[a search for surface states (r2SCAN)] triclinic Ga₄Sr₃O₉ (space group P1̄, #2), face: (0 0 1): calculated part of the gap that surface states fill = 0.66 eV, calculated reach of filled surface states into the gap = 0.66 eV, calculated reach of empty surface states into the gap = 0.00 eV
[a search for surface states (r2SCAN)] orthorhombic Al₂ZnGeN₄ (space group Pmn2₁, #31), face: (2 1 0): calculated part of the gap that surface states fill = 1.50 eV, calculated reach of filled surface states into the gap = 0.74 eV, calculated reach of empty surface states into the gap = 0.76 eV
[a search for surface states (r2SCAN)] orthorhombic Zr₂HfN₄ (space group Pnma, #62) (remark: may differ on a face or cut of like energy): calculated part of the gap that surface states fill = 0.00 eV, calculated reach of filled surface states into the gap = 0.00 eV, calculated reach of empty surface states into the gap = 0.00 eV
[a search for surface states (r2SCAN)] orthorhombic TaBi₃O₇ (space group C222₁, #20), face: (0 0 1): calculated part of the gap that surface states fill = 0.10 eV, calculated reach of filled surface states into the gap = 0.08 eV, calculated reach of empty surface states into the gap = 0.02 eV
[a search for surface states (r2SCAN)] half-Heusler ScAuSn (space group F-43m) (remark: may differ on a face or cut of like energy; a narrow gap among heavy atoms, without spin-orbit coupling): calculated part of the gap that surface states fill = 0.23 eV
[a search for surface states (r2SCAN)] orthorhombic cadmium orthogermanate (space group Pnma, #62), face: (1 0 0), atoms: as cut: calculated part of the gap that surface states fill = 0.49 eV, calculated reach of filled surface states into the gap = 0.49 eV, calculated reach of empty surface states into the gap = 0.00 eV
[a search for surface states (r2SCAN)] monoclinic RuPS (space group P2₁/c, #14): calculated part of the gap that surface states fill = 0.69 eV
[a search for surface states (r2SCAN)] tetragonal Ga₂BeS₄ (space group I4̄, #82), face: (1 0 2): calculated part of the gap that surface states fill = 1.17 eV, calculated reach of filled surface states into the gap = 0.76 eV, calculated reach of empty surface states into the gap = 0.41 eV
[a search for surface states (r2SCAN)] monoclinic SnGa₄O₈ (space group C2/m, #12), face: (2 0 -1), atoms: as cut: calculated part of the gap that surface states fill = 1.85 eV, calculated reach of filled surface states into the gap = 1.83 eV, calculated reach of empty surface states into the gap = 0.02 eV
[a search for surface states (r2SCAN)] rhombohedral TiMgN₂ (space group R3̄m, #166), face: (1 0 4), atoms: as cut: calculated part of the gap that surface states fill = 0.04 eV, calculated reach of filled surface states into the gap = 0.04 eV, calculated reach of empty surface states into the gap = 0.00 eV
[a search for surface states (r2SCAN)] monoclinic ZnAgSmP₂ (space group P2/m, #10) (remark: may differ on a face or cut of like energy; 4f levels left out): calculated part of the gap that surface states fill = 0.06 eV, calculated reach of filled surface states into the gap = 0.05 eV, calculated reach of empty surface states into the gap = 0.01 eV
[a search for surface states (r2SCAN)] monoclinic Sn₂Ge₂O₇ (space group C2, #5): calculated part of the gap that surface states fill = 0.17 eV, calculated reach of filled surface states into the gap = 0.11 eV, calculated reach of empty surface states into the gap = 0.06 eV
[a search for surface states (r2SCAN+rVV10)] tetragonal InZn₂AgTe₄ (space group I4̄, #82): calculated part of the gap that surface states fill = 0.00 eV, calculated reach of filled surface states into the gap = 0.00 eV, calculated reach of empty surface states into the gap = 0.00 eV
[a search for surface states (r2SCAN)] MgZn2S3 (space group Cmc21), face: (1 0 0), atoms: as cut: calculated part of the gap that surface states fill = 0.64 eV, calculated reach of filled surface states into the gap = 0.02 eV, calculated reach of empty surface states into the gap = 0.62 eV
[a search for surface states (r2SCAN)] ilmenite-type magnesium metagermanate: calculated part of the gap that surface states fill = 0.20 eV, calculated reach of filled surface states into the gap = 0.08 eV, calculated reach of empty surface states into the gap = 0.12 eV
[a search for surface states (r2SCAN)] beta-silver molybdate, face: (1 1 0): calculated part of the gap that surface states fill = 0.29 eV, calculated reach of filled surface states into the gap = 0.18 eV, calculated reach of empty surface states into the gap = 0.11 eV
[a search for surface states (r2SCAN+rVV10)] orthorhombic InMg₂AgS₄ (space group Pmn2₁, #31): calculated part of the gap that surface states fill = 0.12 eV, calculated reach of filled surface states into the gap = 0.12 eV, calculated reach of empty surface states into the gap = 0.00 eV